Calculated properties

## cubic GaP, substitutional Hg on the Ga site, charge 0, spin 1/2, about Cs symmetry, nucleus: Ga with 4 P at 2.33 to 2.37 Å, 2.33 Å from the atom with the most spin
HSE06 results
remark: probably depends on the cell's size; sensitive to the k-mesh
net spin on the atom (in its Voronoi cell): 0.000 electrons
net s spin on the atom (in its PAW sphere): -0.002 electrons
net p spin on the atom (in its PAW sphere): -0.003 electrons
net d spin on the atom (in its PAW sphere): 0.006 electrons

## zinc-blende GaAs [F-43m], interstitial Fe, charge +1, spin 3/2, about C3v symmetry, nucleus: Ga with 4 As at 2.41 to 2.53 Å and 1 Fe at 2.56 Å, 2.56 Å from the atom with the most spin, mean of 3 alike
r2SCAN on HSE06 geometries results
net spin on the atom (in its Voronoi cell): -0.004 electrons

## ferroelectric orthorhombic HfO₂, substitutional Sc on the Hf site complexed with substitutional N on the O site, charge +1, spin 1/2, on the O site with 3 Hf at a mean 2.10 Å, about C1 symmetry, nucleus: Hf with 6 O at 2.04 to 2.21 Å and 1 N at 2.19 Å, 2.19 Å from the atom with the most spin
r2SCAN on HSE06 geometries results
remark: the electron may be partly the host's own
net spin on the atom (in its Voronoi cell): -0.009 electrons

## 4H-SiC, substitutional Sc on the Si site complexed with substitutional Be on the Si site, 4H polytype, charge -2, spin 1/2, on the hexagonal site of Si and the quasi-cubic site of Si, about Cs symmetry, nucleus: Si with 4 C at 1.86 to 1.89 Å, 4.5 Å from the atom with the most spin, mean of 2 alike
HSE06 results
net spin on the atom (in its Voronoi cell): 0.008 electrons
net s spin on the atom (in its PAW sphere): 0.001 electrons
net p spin on the atom (in its PAW sphere): 0.004 electrons
net d spin on the atom (in its PAW sphere): 0.001 electrons

## wurtzite GaN [P6₃mc, #186], substitutional Mn on the Ga site complexed with substitutional Ca on the Ga site, charge +1, spin 1, about Cs symmetry, nucleus: Mn with 4 N at 1.73 to 1.83 Å, part of the defect and with the most spin
r2SCAN on HSE06 geometries results
net spin on the atom (in its Voronoi cell): 1.910 electrons

## wurtzite AlN [P6₃mc, #186], N interstitial complexed with substitutional Si on the Al site, charge +1, spin 1/2, about Cs symmetry, nucleus: Al with 4 N at 1.87 to 1.89 Å, 4.21 Å from the atom with the most spin, mean of 2 alike
DD-PBE0 on HSE06 geometries results
net spin on the atom (in its Voronoi cell): 0.002 electrons

## hexagonal La₂O₃, O interstitial complexed with substitutional Si on the La site, charge +2, spin 1/2, about Cs symmetry, nucleus: La with 7 O at 2.34 to 2.77 Å, 4.77 Å from the atom with the most spin
DD-PBE0 on HSE06 geometries results
net spin on the atom (in its Voronoi cell): 0.001 electrons

## diamond cubic Si, substitutional In impurity complexed with a substitutional Au impurity, charge +1, spin 1/2, about Cs symmetry, nucleus: Si with 4 Si at 2.33 to 2.36 Å, 6.19 Å from the atom with the most spin, mean of 2 alike
HSE06 results
net spin on the atom (in its Voronoi cell): 0.026 electrons
net s spin on the atom (in its PAW sphere): 0.001 electrons
net p spin on the atom (in its PAW sphere): 0.011 electrons
net d spin on the atom (in its PAW sphere): 0.001 electrons

## ordered Hf₀.₅Zr₀.₅O₂ [Pc, #7], substitutional Si on the Hf site complexed with substitutional F on the O site, polar orthorhombic phase, Hf and Zr in alternate (001) planes, charge 0, spin 1/2, on the O site with 2 Hf and 1 Zr at a mean 2.11 Å, about C1 symmetry, nucleus: Si with 3 O at 1.68 to 1.72 Å, part of the defect and with the most spin
HSE06 results
remark: this charge is never the stable one
net spin on the atom (in its Voronoi cell): 0.598 electrons
net s spin on the atom (in its PAW sphere): 0.175 electrons
net p spin on the atom (in its PAW sphere): 0.166 electrons
net d spin on the atom (in its PAW sphere): 0.014 electrons

## m-ZrO₂, substitutional Mo on the Zr site, charge +1, spin 1/2, about C1 symmetry, nucleus: Zr with 7 O at 2.03 to 2.28 Å, 3.32 Å from the atom with the most spin
r2SCAN on HSE06 geometries results
net spin on the atom (in its Voronoi cell): 0.002 electrons

## diamond (C), substitutional O impurity complexed with a substitutional O impurity, charge +1, spin 1/2, about Cs symmetry, nucleus: C with 3 C at 1.47 to 1.49 Å, with the most spin
r2SCAN on HSE06 geometries results
net spin on the atom (in its Voronoi cell): 0.644 electrons

## diamond-cubic Ge, H in an interstitial position complexed with a Ge vacancy, at the measured lattice, charge 0, spin 1/2, about Cs symmetry, nucleus: Ge with 3 Ge at 2.46 to 2.55 Å and 1 H at 2.72 Å, 3.57 Å from the atom with the most spin, mean of 2 alike
PBEsol on HSE06 geometries results
remark: probably depends on the cell's size; sensitive to the k-mesh
net spin on the atom (in its Voronoi cell): 0.039 electrons

## tetragonal rutile SnO₂, substitutional In on the Sn site complexed with substitutional In on the Sn site, charge +1, spin 3/2, about C1 symmetry, nucleus: Sn with 6 O at 2.01 to 2.17 Å, 3.79 Å from the atom with the most spin
DD-PBE0 on HSE06 geometries results
remark: a lower, rearranged state exists; a state with opposed spins is lower; the ground state is unsure
net spin on the atom (in its Voronoi cell): -0.006 electrons

## tetragonal SrTiO₃ [I4/mcm, #140], substitutional Pd on the Ti site, charge -1, spin 1/2, about C1 symmetry, nucleus: Sr with 12 O at 2.56 to 2.90 Å, 3.39 Å from the atom with the most spin
HSE06 results
remark: some of the distortion may be the host's own
net spin on the atom (in its Voronoi cell): -0.001 electrons
net d spin on the atom (in its PAW sphere): -0.001 electrons

## bixbyite In2O3 [Ia-3], Tc on In's site, charge +3, spin 1/2, on the In site with 6 O at a mean 2.19 Å, about C2 symmetry, nucleus: In with 6 O at 2.10 to 2.39 Å, 3.92 Å from the atom with the most spin, mean of 2 alike
DD-PBE0 on HSE06 geometries results
net spin on the atom (in its Voronoi cell): 0.001 electrons

## zinc-blende InP [F-43m], Pt on In's site, charge +1, spin 1, about Cs symmetry, nucleus: In with 4 P at 2.55 to 2.59 Å, 4.18 Å from the atom with the most spin, mean of 2 alike
PBEsol on HSE06 geometries results
remark: the ground state is unsure
net spin on the atom (in its Voronoi cell): 0.023 electrons

## alpha-Al2O3 [R-3c], Ca on Al's site, charge 0, spin 1/2, about C1 symmetry, nucleus: Al with 6 O at 1.84 to 2.00 Å, 1.87 Å from the atom with the most spin
DD-PBE0 on HSE06 geometries results
net spin on the atom (in its Voronoi cell): -0.002 electrons